{"compound": "Au-Al-Sn compound Au8AlSn2", "space_group": "C2/m, #12", "method": "r²SCAN", "Im ε_inter at ħω = 3 eV": 7.4, "Im ε_inter at ħω = 5 eV": 4.6}
{"compound": "YTi2Rh3", "space_group": "P4/mmm", "method": "r²SCAN", "Im ε_inter at ħω = 0.5 eV": 56, "Im ε_inter at ħω = 0.75 eV": 49, "Im ε_inter at ħω = 1 eV": 41, "Im ε_inter at ħω = 1.25 eV": 31, "Im ε_inter at ħω = 1.5 eV": 28, "Im ε_inter at ħω = 2 eV": 20}
{"compound": "Sc-Au-Ga compound Sc3Au2Ga3", "space_group": "Cmcm, #63", "method": "r²SCAN", "Im ε_inter at ħω = 0.5 eV": 60, "Im ε_inter at ħω = 0.75 eV": 57, "Im ε_inter at ħω = 1 eV": 41, "Im ε_inter at ħω = 1.25 eV": 29, "Im ε_inter at ħω = 1.5 eV": 20, "Im ε_inter at ħω = 2 eV": 15}
{"compound": "Pt-Au-Al compound PtAuAl2", "space_group": "P4mm, #99", "method": "r²SCAN", "Im ε_inter at ħω = 0.5 eV": 4.1, "Im ε_inter at ħω = 0.75 eV": 9.4, "Im ε_inter at ħω = 1 eV": 13, "Im ε_inter at ħω = 1.25 eV": 14, "Im ε_inter at ħω = 1.5 eV": 15, "Im ε_inter at ħω = 2 eV": 22}
{"compound": "yttrium nickel boride (YNi2B)", "space_group": "P6222, #180", "method": "r²SCAN", "Im ε_inter at ħω = 0.5 eV": 71, "Im ε_inter at ħω = 0.75 eV": 41, "Im ε_inter at ħω = 1 eV": 32, "Im ε_inter at ħω = 1.25 eV": 32, "Im ε_inter at ħω = 1.5 eV": 28, "Im ε_inter at ħω = 2 eV": 21}
{"compound": "Zr-Rh-Zn compound Zr4RhZn", "space_group": "I422, #97", "method": "r²SCAN", "Im ε_inter at ħω = 0.5 eV": 149, "Im ε_inter at ħω = 0.75 eV": 87, "Im ε_inter at ħω = 1 eV": 53, "Im ε_inter at ħω = 1.25 eV": 37, "Im ε_inter at ħω = 1.5 eV": 30, "Im ε_inter at ħω = 2 eV": 19}
{"compound": "Ta2Mn3Co", "space_group": "R-3m", "method": "r²SCAN", "Im ε_inter at ħω = 0.5 eV": 46, "Im ε_inter at ħω = 0.75 eV": 35, "Im ε_inter at ħω = 1 eV": 39, "Im ε_inter at ħω = 1.25 eV": 42, "Im ε_inter at ħω = 1.5 eV": 41, "Im ε_inter at ħω = 2 eV": 31}
{"compound": "Nb-Rh-Ga compound NbRh4Ga3", "space_group": "Pmma, #51", "method": "r²SCAN", "Im ε_inter at ħω = 0.5 eV": 47, "Im ε_inter at ħω = 0.75 eV": 40, "Im ε_inter at ħω = 1 eV": 43, "Im ε_inter at ħω = 1.25 eV": 29, "Im ε_inter at ħω = 1.5 eV": 24, "Im ε_inter at ħω = 2 eV": 19}
{"compound": "dysprosium nickel carbide (Dy4Ni13C4)", "space_group": "Cmmm, #65", "method": "r²SCAN", "Im ε_inter at ħω = 3 eV": 12, "Im ε_inter at ħω = 5 eV": 7.4}
{"compound": "V-W-Mo compound VW2Mo3", "space_group": "Cmmm, #65", "method": "r²SCAN", "Im ε_inter at ħω = 3 eV": 23, "Im ε_inter at ħω = 5 eV": 22}
{"compound": "Ca-La-Zn compound CaLa6Zn5", "space_group": "Cmmm, #65", "method": "r²SCAN", "Im ε_inter at ħω = 3 eV": 7.2, "Im ε_inter at ħω = 5 eV": 6.3}
{"compound": "Mg-Au-Ga compound Mg2Au3Ga", "space_group": "P-3m1, #164", "method": "r²SCAN", "Im ε_inter at ħω = 0.5 eV": 105, "Im ε_inter at ħω = 0.75 eV": 70, "Im ε_inter at ħω = 1 eV": 45, "Im ε_inter at ħω = 1.25 eV": 32, "Im ε_inter at ħω = 1.5 eV": 34, "Im ε_inter at ħω = 2 eV": 24}
{"compound": "Ca-Y-In compound Ca2YIn3", "space_group": "P4/mmm, #123", "method": "r²SCAN", "Im ε_inter at ħω = 0.5 eV": 57, "Im ε_inter at ħω = 0.75 eV": 38, "Im ε_inter at ħω = 1 eV": 22, "Im ε_inter at ħω = 1.25 eV": 20, "Im ε_inter at ħω = 1.5 eV": 20, "Im ε_inter at ħω = 2 eV": 23}
{"compound": "barium lead antimonide (BaPb2Sb2)", "space_group": "R-3m, #166", "method": "r²SCAN+rVV10", "Im ε_inter at ħω = 0.5 eV": 1.2, "Im ε_inter at ħω = 0.75 eV": 1.6, "Im ε_inter at ħω = 1 eV": 4.7, "Im ε_inter at ħω = 1.25 eV": 9.9, "Im ε_inter at ħω = 1.5 eV": 14, "Im ε_inter at ħω = 2 eV": 20}
{"compound": "La-Ru-Ga compound La7Ru2Ga2", "space_group": "Imm2, #44", "method": "r²SCAN", "Im ε_inter at ħω = 3 eV": 14, "Im ε_inter at ħω = 5 eV": 6.0}
{"compound": "copper indium tin sulfide (CuIn4SnS8)", "space_group": "R3m, #160", "method": "r²SCAN", "Im ε_inter at ħω = 0.5 eV": 1.1, "Im ε_inter at ħω = 0.75 eV": 1.0, "Im ε_inter at ħω = 1 eV": 0.72, "Im ε_inter at ħω = 1.25 eV": 2.4, "Im ε_inter at ħω = 1.5 eV": 1.6, "Im ε_inter at ħω = 2 eV": 2.0}
{"compound": "HfCrMn", "space_group": "Imma", "method": "r²SCAN", "Im ε_inter at ħω = 3 eV": 16, "Im ε_inter at ħω = 5 eV": 8.8}
{"compound": "La-Cu-Ag-Sn compound La2CuAg3Sn4", "space_group": "P-4m2, #115", "method": "r²SCAN", "Im ε_inter at ħω = 3 eV": 13, "Im ε_inter at ħω = 5 eV": 6.4}
{"compound": "Mg-Rh-Bi compound MgRhBi", "space_group": "F-43m, #216", "method": "r²SCAN", "Im ε_inter at ħω = 3 eV": 5.6, "Im ε_inter at ħω = 5 eV": 5.1}
{"compound": "Nb-Rh-Pt compound Nb12RhPt3", "space_group": "Pmmm, #47", "method": "r²SCAN", "Im ε_inter at ħω = 0.5 eV": 119, "Im ε_inter at ħω = 0.75 eV": 89, "Im ε_inter at ħω = 1 eV": 62, "Im ε_inter at ħω = 1.25 eV": 51, "Im ε_inter at ħω = 1.5 eV": 50, "Im ε_inter at ħω = 2 eV": 35}
{"compound": "Ca-Zn-In compound Ca3Zn4In2", "space_group": "C2/m, #12", "method": "r²SCAN", "Im ε_inter at ħω = 0.5 eV": 51, "Im ε_inter at ħω = 0.75 eV": 45, "Im ε_inter at ħω = 1 eV": 26, "Im ε_inter at ħω = 1.25 eV": 21, "Im ε_inter at ħω = 1.5 eV": 30, "Im ε_inter at ħω = 2 eV": 14}
{"compound": "Np2AmO6", "space_group": "P-3m1", "method": "r²SCAN+U", "Im ε_inter at ħω = 3 eV": 1.1, "Im ε_inter at ħω = 5 eV": 4.4}
{"compound": "La-Ag-Al compound La2Ag12Al5", "space_group": "R-3m, #166", "method": "r²SCAN", "Im ε_inter at ħω = 0.5 eV": 113, "Im ε_inter at ħω = 0.75 eV": 77, "Im ε_inter at ħω = 1 eV": 42, "Im ε_inter at ħω = 1.25 eV": 27, "Im ε_inter at ħω = 1.5 eV": 19, "Im ε_inter at ħω = 2 eV": 14}
{"compound": "nickel boride (NiB)", "space_group": "I41/amd, #141", "method": "r²SCAN", "Im ε_inter at ħω = 3 eV": 10, "Im ε_inter at ħω = 5 eV": 7.7}
{"compound": "TiBi", "space_group": "P63/mmc", "method": "r²SCAN", "Im ε_inter at ħω = 3 eV": 16, "Im ε_inter at ħω = 5 eV": 11}
{"compound": "Zr-Co-Al compound ZrCoAl", "space_group": "Pnma, #62", "method": "r²SCAN", "Im ε_inter at ħω = 0.5 eV": 54, "Im ε_inter at ħω = 0.75 eV": 62, "Im ε_inter at ħω = 1 eV": 42, "Im ε_inter at ħω = 1.25 eV": 38, "Im ε_inter at ħω = 1.5 eV": 33, "Im ε_inter at ħω = 2 eV": 26}
{"compound": "LaSiBi", "space_group": "Cmcm", "method": "r²SCAN+rVV10", "Im ε_inter at ħω = 3 eV": 13, "Im ε_inter at ħω = 5 eV": 9.1}
{"compound": "calcium magnesium germanide (CaMg2Ge)", "space_group": "P4/nmm, #129", "method": "r²SCAN", "Im ε_inter at ħω = 3 eV": 9.9, "Im ε_inter at ħω = 5 eV": 4.4}
{"compound": "Ca4Ag2Ga", "space_group": "R-3m", "method": "r²SCAN", "Im ε_inter at ħω = 3 eV": 4.8, "Im ε_inter at ħω = 5 eV": 3.3}
{"compound": "yttrium palladium aluminum germanide (Y2Pd4AlGe3)", "space_group": "P-4m2, #115", "method": "r²SCAN", "Im ε_inter at ħω = 0.5 eV": 71, "Im ε_inter at ħω = 0.75 eV": 38, "Im ε_inter at ħω = 1 eV": 24, "Im ε_inter at ħω = 1.25 eV": 18, "Im ε_inter at ħω = 1.5 eV": 14, "Im ε_inter at ħω = 2 eV": 12}
{"compound": "Sr2ZnBiSb", "space_group": "P21/m", "method": "r²SCAN+rVV10", "Im ε_inter at ħω = 3 eV": 14, "Im ε_inter at ħω = 5 eV": 7.7}
{"compound": "cesium cadmium fluoride (Cs2CdF5)", "space_group": "P4/mmm, #123", "method": "r²SCAN", "Im ε_inter at ħω = 0.5 eV": 0.00, "Im ε_inter at ħω = 0.75 eV": 0.00, "Im ε_inter at ħω = 1 eV": 0.00, "Im ε_inter at ħω = 1.25 eV": 0.22, "Im ε_inter at ħω = 1.5 eV": 2.6, "Im ε_inter at ħω = 2 eV": 0.38}